PBEsol ΔSCF on HSE06 geometries predicts that an added Se atom (bonded to 3 Si at 2.41 to 2.50 Å; 3.7 Å into the amorphous Si3N4 from the interface) at an N dangling bond (backed by two Si) with Se in place of the N (charge -2; 3.7 Å into the amorphous Si3N4 from the interface) in a stack of SiO2 over Si3N4 (remark: atoms' shifts narrowly missed their lab check; one small model of the interface; atoms move off their sites) has a Se 3d binding energy relative to gas-phase H2Se (solid referenced to the valence band maximum of amorphous Si3N4, gas to the vacuum level) of -10.59 eV.